{"compound": "Ti-Mo-Ru compound Ti3MoRu2", "space_group": "P-3m1, trigonal", "method": "r2SCAN", "remark": "doubtful: it includes the strain energy of another functional's geometry", "heat of formation [eV/atom]": -0.56}